Crystal & Case & Functional & Remark & Result \\
\hline
W-site-doped 2H-WS$_{2}$ (P63/mmc) with an atomic ratio Zr/(W + Zr) of 4.17% (7.7×10²⁰ cm⁻³) & bulk layered crystal, periodic array of neutral dopants, at the undoped r2SCAN+rVV10 lattice, no spin-orbit coupling & LAK on r²SCAN+rVV10 geometries & not checked against measurements; its carriers just fill a band of the ordered array, and might be free in a random alloy & doping shift ΔE$_{v}$ of the lowest-energy component of the split VB edge -0.753 eV; weight of the lowest split VBM level in the spectral function 10 %; ΔE on doping of the 2nd-lowest split VBM level 0.145 eV; weight of the second-lowest split VBM level in the spectral function 88 % \\
γ-InSe (R3m) with 6.25 at.% of the Se sublattice occupied by As (1.1×10^21 cm^-3) & bulk layered crystal, periodic array of neutral dopants, site beside 3 In (in its layer's lower half, along z), at the undoped r2SCAN+rVV10 lattice, site symmetry 3m, no spin-orbit coupling & TASK on r²SCAN+rVV10 geometries & not checked against measurements; another form is close in energy, and other methods may prefer it & doping shift ΔE$_{v}$ of the lowest-energy component of the split VB edge -1.085 eV; weight of the lowest split VBM level in the spectral function 7 %; ΔE on doping of the 2nd-lowest split VBM level 0.262 eV; weight of the second-lowest split VBM level in the spectral function 91 % \\
GaAs (F-43m) with F on 3.12% of the As sites (6.9×10²⁰ cm⁻³) & periodic array of neutral dopants, at the undoped r2SCAN lattice, site symmetry mm2, no spin-orbit coupling & LAK on r²SCAN geometries & not checked against measurements & doping shift ΔE$_{v}$ of the lowest-energy component of the split VB edge -0.128 eV; weight of the lowest split VBM level in the spectral function 56 %; ΔE on doping of the 2nd-lowest split VBM level 0.006 eV; weight of the second-lowest split VBM level in the spectral function 30 % \\
Bi-doped β-Ga$_{2}$O$_{3}$ (C2/m, 4.17% of Ga sites substituted, 1.6×10²¹ cm⁻³) & periodic array of neutral dopants, site beside 6 O, at the undoped r2SCAN lattice, site symmetry m, no spin-orbit coupling & LAK on r²SCAN geometries & not checked against measurements & doping shift ΔE$_{v}$ of the lowest-energy component of the split VB edge -0.067 eV; weight of the lowest split VBM level in the spectral function 14 %; ΔE on doping of the 2nd-lowest split VBM level 0.005 eV; weight of the second-lowest split VBM level in the spectral function 72 % \\
Fd-3m silicon host with magnesium impurities at 3.12% occupancy of the Si site (1.5×10²¹ cm⁻³) & periodic array of neutral dopants, at the undoped r2SCAN lattice, no spin-orbit coupling & LAK on r²SCAN geometries & not checked against measurements; its carriers are neither clearly free nor bound; the valence band edge is ill-defined & shift due to doping of the lowest-energy minority-spin level arising from the splitting of the valence band maximum (VBM) -0.600 eV; share of the valence-band-edge spectral weight in its lowest-energy split component (minority spin) 35 %; ΔE$_{VBM}$ (doped − undoped, 2nd-lowest sublevel, minority spin) 0.586 eV; minority-spin spectral weight of the second-lowest VBM sublevel 62 % \\
MgZnO2 (Pmc21) with Ga on 3.12% of the Mg sites (6.6×10²⁰ cm⁻³) & ordered alloy, periodic array of neutral dopants, at the undoped r2SCAN lattice, no spin-orbit coupling & TASK on r²SCAN geometries & not checked against measurements & doping shift ΔE$_{v}$ of the lowest-energy component of the split VB edge -0.046 eV; weight of the lowest split VBM level in the spectral function 26 %; ΔE on doping of the 2nd-lowest split VBM level 0.008 eV; weight of the second-lowest split VBM level in the spectral function 67 % \\
F-43m CdTe host with antimony incorporated at 3.12% of the tellurium lattice positions (4.5×10²⁰ cm⁻³) & periodic array of neutral dopants, at the undoped r2SCAN+rVV10 lattice, no spin-orbit coupling & TASK on r²SCAN geometries & not checked against measurements & doping shift ΔE$_{v}$ of the lowest-energy component of the split VB edge -0.341 eV; weight of the lowest split VBM level in the spectral function 18 %; ΔE on doping of the 2nd-lowest split VBM level 0.165 eV; weight of the second-lowest split VBM level in the spectral function 81 % \\